Calculated properties

RbCuZrS3(130) surface [Cmcm] by DFT (r2SCAN) => VBM depth below vacuum 4.46 eV
Sb3Te2S(0001) surface [P-3m1] by r2SCAN+rVV10 => VBM depth below vacuum 4.55 eV
CuAlTeSe(010) surface [Cc] by r2SCAN+rVV10 => VBM depth below vacuum 5.37 eV
MgMnTe2(112) surface [P-4m2] by DFT (r2SCAN) => VBM depth below vacuum 5.84 eV
SiPN3(110) surface [Pmn21] by r2SCAN+rVV10 => VBM depth below vacuum 7.14 eV
Sb3Te2Se [P-3m1], (0001) surface by r2SCAN+rVV10 => VBM depth below vacuum 4.55 eV
Na5AgO4 [C2/m], (11-1) surface by DFT (r2SCAN) => VBM depth below vacuum 3.23 eV
Mg4ZnSe5 [R3m], (11-20) surface by DFT (r2SCAN) => VBM depth below vacuum 6.18 eV
cotunnite-type barium bromide chloride(001) surface by r2SCAN+rVV10 => VBM depth below vacuum 6.59 eV
Sr3AlO4F(101) surface [I4/mcm] by DFT (r2SCAN) => VBM depth below vacuum 4.98 eV
Au3PSe4 [P-3m1], (0001) surface by DFT (r2SCAN) => VBM depth below vacuum 5.58 eV
Li3PaSe4(010) surface [P2/c] by DFT (r2SCAN) => VBM depth below vacuum 5.80 eV
ilmenite-type lithium metaarsenate(0001) surface by DFT (r2SCAN) => VBM depth below vacuum 6.74 eV
anti-Ruddlesden-Popper Sr4Sb2O(001) surface by r2SCAN+rVV10 => VBM depth below vacuum 3.49 eV
In2AlSb3(010) surface [Imm2] by r2SCAN+rVV10 => VBM depth below vacuum 4.83 eV
hexagonal antiperovskite Ba3SbN [P63/mmc], (10-10) surface by DFT (r2SCAN) => VBM depth below vacuum 3.19 eV